Computed values

non-crystalline In-Ga oxide of metal composition In:Ga = 1:5, O atom (bonded to 3 Ga; 2.55 Å from the defect) at interstitial H (charge +1; as a hydroxyl; nearest metals Ga at 2.4 Å, Ga at 2.5 Å, Ga at 2.6 Å, Ga at 3.0 Å and Ga at 3.4 Å)
functional: LAK on r2SCAN geometries
remark: such values missed their lab check; a learned potential made the glass
¹⁷O quadrupolar coupling constant C_Q: 3.42 MHz

HZO in No. 7, point defect N_O, O site, 2 Hf + 2 Zr neighbours at a mean 2.19 Å, net moment 0 μB at charge +7 and 1 μB at charge +6, metastable form at charge +6
functional: DFT-HSE06
remark: it has rearranged away from the named sites; one charge is never the lowest (negative U); an unsure charge correction; a lower structure may be missing; such values missed their lab check
ΔE_rel at q = +7, initial geometry q = +6: 1.17 eV
HR factor, q = +7, starting at the q = +6 geometry: 29
effective vibrational energy ħΩ of the charge +7 state along the +7/+6 configuration coordinate: 34 meV
effective vibrational energy ħΩ of the charge +6 state along the +7/+6 configuration coordinate: 33 meV

diamond-cubic germanium in No. 227, C_Ge–Si_Ge pair, at the measured lattice, charge 0, C3v symmetry, local vibrational mode: the 2nd highest of 4, 2-fold degenerate
functional: DFT-r2SCAN
Δω_harm (¹²C→¹³C at defect C): -17.3 cm⁻¹
change in harmonic wavenumber when the defect's silicon-28 atom is replaced by silicon-30: -0.9 cm⁻¹

clean Co(0001) surface, band of the bend of CH bonded to two C and two Co (the lower in wavenumber of 2 such; one mode per cell) at the reacting site after the step aniline → NHPh* + H* (aniline dissociates at a bond to H), lateral cell size 0.8 nm²
functional: rev-vdW-DF2
remark: not checked against measurements; the product may have lower forms
absolute IR intensity A per cell (E-field perpendicular to the surface): 0.1 km/mol

clean Ru(0001) surface, band of the rock of CH3 bonded to three Ru (2 modes per cell) at the reacting site before the step Me* → CH2* + H* (earlier: Me is adsorbed alone), lateral cell size 1.0 nm²
functional: r2SCAN+rVV10
remark: such values missed their lab check in r2SCAN+rVV10
lowest harmonic frequency in the band: 452 cm⁻¹
highest harmonic frequency in the band: 458 cm⁻¹

silicon carbodiimide nitride in No. 41, point defect Y_C, μ_Y − μ_Y(elemental) = -5.13 eV, μ_C − μ_C(elemental) = 0 eV
functional: r2SCAN with HSE06 band edges
remark: the host itself is unstable; the chemical potentials are unsure; not converged with the cell's size; an unsure finite-size correction; not checked against measurements
formation energy at the VBM for charge state +3: 1.12 eV

hydrogen interstitial near the heterointerface of an amorphous HfO2 film on amorphous Al2O3, 2.7 Å inside a-HfO2 from interface 1, coordinated by 1 O (q = +1) or 2 Hf (q = -1)
functional: DFT-HSE06
remark: one site in one model; shallow levels aren't counted; includes a wider rearrangement of the stack; its depth differs with its charge
thermodynamically stable charge state with EF at the valence band maximum of amorphous HfO2: 1 e
defect charge state with the Fermi level at the conduction band edge of amorphous HfO2: -1 e

zircon-type hafnium silicate, F_O–V_O pair, charge 0, spin 1/2, about Cs symmetry, nucleus: O with 1 Si at 1.63 Å and 2 Hf at 2.13 to 2.24 Å, 2.97 Å from the atom with the most spin
functional: r2SCAN on HSE06 geometries
remark: this charge is never the stable one; the sign means little, as η is near 1
electric quadrupole interaction constant eQV_zz/h of O-17: -2.73 MHz